Calculated properties

D022 VNi$_3$ [I4/mmm, #139] was studied in r2SCAN0, where its formation energy equals 0.00 eV/atom.
the Ga$_{0.3125}$Al$_{0.6875}$N–Al$_{0.8125}$In$_{0.1875}$N heterointerface (substrate: GaN(0001)) was studied in HSE06 + SOC (remark: the electron barrier from the first layer into the second missed its lab check), where its calculated second layer's gap equals 3.908 eV.
Within DD-RSH-CAM, F at the S position (FS) in 1T-PtS$_2$ (remark: further charges may be stable) is found to have a transition level above valence band (+1/0) of 0.34 eV and a transition level below conduction band (+1/0) of 0.73 eV.
Within r2SCAN + SOC, LiFe$_6$Ge$_6$ [P6/mmm, #191] is found to have a magnetic anisotropy constant of -0.45 MJ/m³ and a magnetic anisotropy energy of -0.083 meV per magnetic atom.
The 197Au Mössbauer spectrum of MnPd3Au2 [Cmmm] was studied in r2SCAN meta-GGA, where its quadrupole splitting (Au) equals -0.60 mm/s, its field gradient Vzz (Au) equals -5.38 ×10²¹ V/m² and its field gradient's asymmetry (Au) equals 0.53.
Recoil-free γ-ray resonance absorption by iridium-193 in Li$_2$Ta$_2$Ir$_2$GaAl [P$\bar{4}$m2, #115] was studied in r2SCAN meta-GGA, where its quadrupole splitting (Ir) equals -0.61 mm/s, its field gradient Vzz (Ir) equals -3.48 ×10²¹ V/m² and its field gradient's asymmetry (Ir) equals 0.95.
Within r2SCAN meta-GGA, Lu$_5$Ir$_3$ [P6$_3$/mcm, #193] is found to have a field gradient Vzz (Ir) of -9.80 ×10²¹ V/m², a field gradient's asymmetry (Ir) of 0.59, a quadrupole coupling size (Ir) of 193 MHz and a highest NQR line (Ir) of 102 MHz.
HgCd$_3$S$_4$ [Pmn2$_1$, #31] was studied in r2SCAN + SOC, where its undoped Seebeck coefficient (600 K) equals -749 μV/K.
Within r2SCAN meta-GGA, Mg$_2$SnSiP$_4$ [I$\bar{4}$, #82] is found to have a hole polaron mass of 0.83 m_e.
Within r2SCAN + SOC, hole-type charge carriers in In$_2$Sn$_3$S$_7$ [P2$_1$/m, #11] (remark: The undoped crystal's own electrons and holes change the coefficient by 10 μV/K or more up to 10¹⁸ per cm³ at 600 K and up to 10¹⁹ at 900 K, and the second set's often at heavier doping and lower temperature too. Those values hang on the gap, and on giving electrons and holes the same relaxation time. r2SCAN usually makes a gap too narrow. HSE06 gives these bands a gap of 1.02 eV) is found to have a Seebeck coefficient at 300 K (doping 1e+21 per cm³) of 34 μV/K.
CB electrons in beta-As$_2$Te$_3$ was studied in r2SCAN + SOC (remark: The undoped crystal's own electrons and holes change the coefficient by 10 μV/K or more up to 10¹⁸ per cm³ at 300 K, up to 10¹⁹ at 600 K and up to 10²⁰ at 900 K, and the second set's often at heavier doping and lower temperature too. Those values hang on the gap, and on giving electrons and holes the same relaxation time. r2SCAN usually makes a gap too narrow. HSE06 gives these bands a gap of 0.38 eV), where its highest power factor over relaxation time (with a coefficient of at least 100 microvolt per K, 600 K) equals 64 ×10¹⁰ W/(m K² s).
Rb2KMgF6 [I4/m] was studied in r2SCAN meta-GGA, where its spin wave stiffness equals 179 meV Å² and its exchange stiffness equals 0.41 pJ/m.
Pmc21 AlInN2(100) [wurtzite (11-20)] on Pbca ZnSb(100) was studied in r2SCAN+rVV10 with HSE06 band edges, where its valence offset (film less substrate) equals -2.22 eV and its conduction offset (film less substrate) equals -0.28 eV.
Within r2SCAN meta-GGA, V4GaAl3 [C2/m] is found to have an energy above hull of 32 meV/atom.
Within r2SCAN meta-GGA, NbVZn$_4$ [F$\bar{4}$3m, #216] is found to have a mean spins by Hirshfeld partitioning (V) of 1.53 μB.
Tl$_3$Ca$_2$HgF$_9$ [P$\bar{3}$m1, #164] was studied in r2SCAN meta-GGA, where its quadrupole coupling size (Hg) equals 30.7 MHz and its highest NQR line (Hg) equals 15.3 MHz.